Computed values

InGaPSb (space group I2₁2₁2₁) by PBE0 => calculated widest gap in the density of states around E_F 1.560 eV, calculated occupied-unoccupied gap 1.560 eV
In₃Ga₂N₅ (space group Imm2), neutral V_In (site 1 of 2), 30-atom supercell by HISS => calculated widest gap in the density of states around E_F 2.054 eV, calculated occupied-unoccupied gap 2.054 eV, M_tot per cell 3 μB, largest local spin magnetic moment μ_spin 0.757 μB
MgZnS2 (space group P-4m2), Ga substituting for Zn, 1 in 8 by HSE06 => calculated widest gap in the density of states around E_F 2.658 eV, calculated occupied-unoccupied gap 0.384 eV, M_tot per cell 0.996 μB, largest local spin magnetic moment μ_spin 0.310 μB
In₄Ga₂AlP₇ (space group Cm) by HSE06 => calculated widest gap in the density of states around E_F 1.915 eV, calculated occupied-unoccupied gap 1.915 eV